Simulation summary

Hf<sub>5</sub>GaSn<sub>3</sub> in P6<sub>3</sub>/mcm, r2SCAN structure; r2SCAN + Boltzmann transport with a constant mean free path (remark: this method missed its lab check; the bands' parts of the mean Hall coefficient nearly cancel, so unequal scattering could change even its sign; so anisotropic that a polycrystal's value can lie far from the mean); weak-field ordinary Hall coefficient at 295 K with the magnetic field along the a axis: -0.072 ×10⁻¹⁰ m³/C; R<sub>H</sub> (ordinary, B → 0, B ∥ c, T = 295 K, negative if electron-like): -4.09 ×10⁻¹⁰ m³/C; low-field ordinary Hall constant at 295 K, averaged over field directions (positive if hole-like): -1.41 ×10⁻¹⁰ m³/C
AlN(0001) with three OH and one H<sub>2</sub>O per four surface Al atoms (one adsorbate on each), band of the O-H stretch of weakly hydrogen-bonded OH bonded to Al (the lower in wavenumber of 2 such; 5 modes per cell), 1.0 nm² cell; r2SCAN+rVV10 (remark: the slab has an unscreened polarization field; noisy force constants); bond-projected interatomic force constant in Cartesian coordinates: 47.1 eV/Å²
clean (110) surface of molybdenum, reaction MoOCl4 → MoOCl3* + Cl* at a full inhibitor layer of aniline (bound by aniline → C6H6N* + ½ H2; 2.6 per nm²), less one molecule per cell,, 1.54 nm² cell, gas at 10 Pa; transition-state theory on r2SCAN+rVV10 (remark: not checked against measurements; with estimated vibrations); log10 of the forward prefactor in s⁻¹ at 400 °C, with the adsorbed state as the initial state: 13.2; log10 of the forward rate constant from the adsorbed state (s⁻¹) at 400 °C: 11.4
bare Cu(111), inhibitor layer of 1,2,4-triazole (bound by triazole → C2H2N3* + ½ H2), 1.48 nm² cell; optB88-vdW//r2SCAN+rVV10 (remark: r2SCAN+rVV10 missed its lab check on layers' densities and losses); saturated surface coverage, with filling stopped when sites run out or the energy gain per further molecule is more than 0.5 eV below that of the first: 5.4 molecules per nm²
InP, iridium dopant on an indium site, net spin 2 μB at charge 0 and 3 μB at charge -1; DD-r2SCAN (remark: the spin is unsure); configuration-coordinate difference ΔQ between the q = 0 and q = -1 equilibrium geometries: 2.32 amu^½ Å; ΔR<sub>max</sub> between charge states 0 and -1: 0.10 Å
the third transition state in the aqueous cleavage of the Si-O bond of Si(OSiH3)3-OSiH3 (a cluster model of SiO2) by HF, 3 further explicit waters, etchant at 1 mol/L, associative path; at this point: Si-O breaks; ωB97M-V/SMD//B3LYP-D4; Si(central)–O(leaving) Wiberg index: 0.20; partial charge on the central Si from IAO population analysis: 1.94 e; IAO charge on the leaving O: -0.86 e
reaction W((CH3)3CN)* → W* + (CH3)3CN* on Si-terminated tetragonal WSi2(112); r2SCAN+rVV10//rev-vdW-DF2 (remark: this method puts whole depositions too far uphill); ΔE<sub>rxn</sub> (species adsorbed separately): 0.94 eV
amorphous multicomponent oxide with In, Ga and Zn cations in a mole ratio of 4:1:1, Ga atom (neighbours O at 1.85, 1.86, 1.93 and 2.24 Å; H at 1.69 Å; nearest metal In at 3.08 Å; 1.69 Å from the defect) at an O vacancy holding one H (charge +1; as H on metal; the missing O was bonded to 2 In and 2 Ga; nearest metals Ga at 1.8 Å, Ga at 2.0 Å, In at 2.3 Å, In at 2.4 Å and Ga at 3.4 Å); HSE06 on r2SCAN geometries (remark: such values missed their lab check; a learned potential made the glass); ⁷¹Ga NMR quadrupolar coupling parameter C_Q: -22.6 MHz; η (EFG): 0.42
CHCHCH adsorbed on Si-terminated PtSi(011) (axes b < a < c); r2SCAN+rVV10//rev-vdW-DF2 (remark: the same calculation in rev-vdW-DF2 missed its lab check); ΔE<sub>f</sub> [CH<sub>4</sub>(g)/H<sub>2</sub>(g) reference]: 3.09 eV
amorphous Al<sub>2</sub>O<sub>3</sub> with 7.2 OH per 100 Å² of surface, MoF6 adsorbed on a full inhibitor layer of (dimethylamino)trimethylsilane (bound by SiMe3(NMe2) + H* → SiC3H9* + C2H7N; 2.7 per nm²), 1.11 nm² cell; rev-vdW-DF2//r2SCAN+rVV10 (remark: not checked against measurements; one patch of a glass that a learned potential made; the slab has a lower form); adsorption energy of the intact molecule, negative when bound: -0.35 eV
amorphous InGaZnO4, O atom (bonded to 2 Ga and 1 Zn; 2.41 Å from the defect) at interstitial H (charge -1; as H on metal; nearest metals Ga at 1.8 Å, In at 2.0 Å, Zn at 2.3 Å, Ga at 2.9 Å and In at 3.2 Å); r2SCAN (remark: such values missed their lab check; a learned potential made the glass; usually not the lowest form at this charge; includes a lasting rearrangement of the glass); C_Q (e²qQ/h) of ¹⁷O: 5.95 MHz; η (EFG): 0.11
*SiClI<sub>3</sub> → *SiI<sub>3</sub> + *Cl on t-MoSi<sub>2</sub>(112) (tetragonal phase, Si-terminated); harmonic transition-state theory on rev-vdW-DF2 (remark: this method missed its lab check on barriers; the barrier may be far too high, as the path may not begin at the reactant's lowest pose; DFT didn't follow the whole path; an earlier saddle may be higher); 300 °C reverse rate constant per site at unit coverages, log10(k/s⁻¹): 2.3; log₁₀ of the surface reaction probability per collision from the gas phase at 300 °C: 0.0
GaAl<sub>7</sub>N<sub>8</sub> in Cm, molybdenum dopant on a gallium site, an ordered alloy; r2SCAN (remark: this charge state isn't settled); Bader charge on Mo for defect charge state q = 0: 1.53 e
elementary step CCHCCHCHCHCO* + * → CHCHCHCCHC* + CO* on Rh(111); rev-vdW-DF2 (remark: not checked against measurements); ΔE<sub>rxn</sub> (species adsorbed separately): -0.47 eV
Mn_5/ML-WS<sub>2</sub> (ML = monolayer), lowest heaped or upright form; r2SCAN+rVV10; minimum Mn–Mn distance within the cluster: 2.50 Å; distance to the nearest surface S atom: 2.22 Å; sum of the Bader charges of the cluster atoms: 1.81 e; μ<sub>spin</sub>(cluster), Hirshfeld: 1.8 Bohr magnetons; energy to detach the cluster from the support with its shape held frozen (positive if bound): 2.64 eV
single Cu adatom on Ta(110) with Mg in a quarter of its top layer; r2SCAN+rVV10 (remark: the added element's arrangement is assumed); shortest interatomic distance to Ta at the equilibrium adsorption site (lowest in energy): 2.59 Å; adatom z coordinate at its ground-state site, with the clean surface's topmost atom at z = 0: 1.26 Å; Bader charge q in the most favorable site: -0.68 e; magnitude of the adatom's Hirshfeld magnetic moment (spin only) at the lowest-energy site: 0.00 Bohr magnetons